compound	system	theory	remark	transition-state Mo–Cl bond length for the bond being broken [Å]	magnitude of the TS imaginary frequency with the slab atoms held fixed [cm⁻¹]	total net Bader charge of the adsorbed species in the TS geometry [e]	ΔZPE‡ (forward) [eV]
MoCl4(ads) → MoCl3(ads) + Cl(ads) on Si-terminated Mo3Si(110), N(CH3)2-precovered at 3.7 nm⁻²	slab cell with a surface area of 1.35 nm²	rev-vdW-DF2	the layer rearranges into a higher form than its reference, and a lower one may exist; the search may have missed a lower arrangement of the layer	3.29	52	-1.50	-0.02